When Ga4InIrLa [P4/mmm, #123] is calculated with r2SCAN, the bulk resistivity times mean free path along the axis where the product is largest is 33.5 ×10⁻¹⁶ Ω m².
We ran r2SCAN on Ba3Mg7Pt4 [C2/m] and found that its bulk resistivity times mean free path along the axis where the product is largest is 34.5 ×10⁻¹⁶ Ω m².
We ran r2SCAN on AgAl2Mg [Cmcm, #63] and found that its bulk resistivity times mean free path along the axis where the product is largest is 17.8 ×10⁻¹⁶ Ω m².
When In5Mg4Sn [P4/mmm, #123] is calculated with r2SCAN, the bulk resistivity times mean free path along the axis where the product is largest is 11.7 ×10⁻¹⁶ Ω m².